Computed values

compound & symmetry & system & method & density of states within about 0.2 eV of the Fermi level [states/eV per atom] \\
\hline
TiW$_2$Ta$_2$ intermetallic & #8 & -1.2% uniaxial strain along [001] & optB88-vdW & 1.122 \\